Simulation summary

We ran DFT (r2SCAN) on Al3Mg3CeC3 (R-3m) and found that its ΔH_f is -0.2 eV per atom.

When NbCsI3 (P6_3/mmc) is calculated with r2SCAN+rVV10, the ΔH_f is -1.0 eV per atom.

We ran DFT (r2SCAN) on GaCoHf (P-62m) (non-spin-polarized) and found that its ΔH_f is -0.5 eV per atom.

When ScRbO2 (P6_3/mmc) is calculated with DFT (PBE), the ΔH_f is -2.6 eV per atom.